DFT results

IrRh4Al5 (space group P4/mmm), H_i (q = 0) defect, 40 atoms/cell | DFT-PBEsol | density of states within about 0.4 eV of the Fermi level 0.351 states/eV per atom
FeNi4Al3 (space group Cmmm) | HISS (remark: not the ground state) | density of states within about 0.4 eV of the Fermi level 0.227 states/eV per atom | spin polarisation near the Fermi level -5.67 % | largest spin moment on one atom 3.375 μB
Sc2Pt3Sn (space group P-3m1), Pb_Sn defect, 1 of 6 replaced | DFT-r2SCAN | density of states within about 0.4 eV of the Fermi level 0.456 states/eV per atom
Y3GeC (space group Cmcm) | MS-PBEl | density of states within about 0.4 eV of the Fermi level 0.702 states/eV per atom
AgSn2Sb3 (space group Cc), Ag_Sn (q = 0) defect (site 2 of 2), 36 atoms/cell | DFT-HSE06 | density of states within about 0.4 eV of the Fermi level 0.228 states/eV per atom
LaAg2Zn (space group R-3m), Zn_La (q = 0) defect, 32 atoms/cell | HISS | density of states within about 0.4 eV of the Fermi level 0.478 states/eV per atom
Nb4Pd4SiGe3 (space group Pm) | DFT-r2SCAN | density of states within about 0.4 eV of the Fermi level 0.540 states/eV per atom | energy of mixing from NbPdSi and NbPdGe in the Pnma structure -0.846 meV/atom
Rh3Co (space group P6_3/mmc) | DFT-r2SCAN (remark: doubtful: two programs disagree under PBEsol) | density of states within about 0.4 eV of the Fermi level 0.971 states/eV per atom